[DFT (LDA)] TlAsP2Se6 in P21, monoclinic: computed electronic band gap = 1.5 eV
[HISS] ordered In0.5Ga0.5O in R-3m, rhombohedral, (11-20) surface, 9.0 Å thick film: computed electronic band gap = 0.5 eV
[BLYP] Mg4La5Al in P4/mmm, (110) surface, 10.9 Å film: computed electronic band gap = 0.0 eV
[DFT-HSE06] TiNb2Cu in P4mm, tetragonal, (110) surface, 4.6 Å thick film: computed electronic band gap = 0.0 eV